First-principles data

crystal & symmetry & system & method & remark & result \\
\hline
Zn$_4$MnSe$_4$S & Imm2, orthorhombic & - & r²SCAN+SOC & - & m$_L$(Mn) with spins along the a direction 0.011 Bohr magnetons; orbital moment μ$_L$ of Mn for spins parallel to the c axis 0.008 Bohr magnetons \\
Hf4FeSi & P4/mcc & - & r²SCAN+SOC & - & orbital moment μ$_L$ of Hf for spins parallel to the c axis -0.014 Bohr magnetons; m$_L$(Hf) with spins along the a direction -0.028 Bohr magnetons; m$_L$(Fe) with spins along the a direction 0.027 Bohr magnetons \\
Fe$_2$Rh$_5$Pd & I4/mmm, tetragonal & - & r²SCAN+SOC & - & orbital moment μ$_L$ of Fe for spins parallel to the c axis 0.056 Bohr magnetons; orbital moment μ$_L$ of Pd for spins parallel to the c axis 0.014 Bohr magnetons; m$_L$(Fe) with spins along the a direction 0.059 Bohr magnetons; m$_L$(Pd) with spins along the a direction 0.012 Bohr magnetons \\
BiInO2 & P63/mmc & neutral In vacancy, In-rich & DFT-r2SCAN & ends as Bi on In's site beside a vacancy of Bi & E$_f$ 2.3 eV \\
Co$_2$Ga & Pnma, orthorhombic & - & r²SCAN+SOC & - & magnetocrystalline anisotropy K 0.24 MJ/m³; magnetic anisotropy energy (MAE) 0.027 meV per magnetic atom; magnetic anisotropy field H$_K$ 0.61 T; magnetic hardness parameter 0.56; upper limit of the energy product 192 kJ/m³ \\
Ba$_3$Sr$_3$Sb$_2$N$_2$ & P6$_3$/mmc, hexagonal & hole carriers & HSE06+SOC & - & absolute Seebeck coefficient S(T = 900 K) at doping level N = 1e+21 cm⁻³ 76 μV K⁻¹ \\
HgGeTeO$_6$ & P312, trigonal & - & DFT-r2SCAN & - & electric field gradient (EFG) V$_{zz}$ at mercury nuclei -6.18 ×10²¹ V/m²; mercury electric field gradient (EFG) asymmetry parameter 0.00; absolute value of the nuclear quadrupole coupling constant of mercury 57.8 MHz; highest nuclear quadrupole resonance frequency of mercury 28.9 MHz \\
Pnma BiF3(101) on P63/mmc MnTe(0001) & - & - & r²SCAN+rVV10 with HSE06 band edges & this method missed its lab check & conduction band offset E$_c$(BiF$_3$) − E$_c$(MnTe) -0.09 eV \\
NbFe$_2$Pd$_6$ & C2/m, monoclinic & - & r²SCAN+SOC & - & orbital moment μ$_L$ of Nb for spins parallel to [1 0 0.44] -0.005 Bohr magnetons; orbital moment μ$_L$ of Fe for spins parallel to [1 0 0.44] 0.064 Bohr magnetons; Fe orbital magnetic moment (spin quantization axis along b) 0.061 Bohr magnetons \\
Al$_5$C$_3$N & P6$_3$/mmc, hexagonal & N antisite on the C site (N$_\text{C}$), 4f site at (1/3, 2/3, 0.14), at the chemical potential limit minimizing the defect formation energy & r²SCAN with HSE06 band edges & further charges may be stable & defect formation energy ΔH$_D$,q (q = +1, E$_F$ = E$_V$) -1.53 eV; defect formation energy ΔH$_D$,q (q = 0, E$_F$ = E$_V$) 0.77 eV \\
MgGaF$_5$ & C222$_1$, orthorhombic & Mg antisite on the Ga site (Mg$_\text{Ga}$), under the most favorable growth conditions for the defect & r²SCAN with HSE06 band edges & further charges may be stable & defect formation energy ΔH$_D$,q (q = 0, E$_F$ = E$_V$) 0.75 eV \\
B2 HoRh (110)/orthorhombic TlI (010) stack & - & - & r²SCAN+rVV10 with HSE06 band edges & this method failed a lab check: a barrier's change between two metals on one substrate; 4f levels left out & electron injection barrier 0.36 eV \\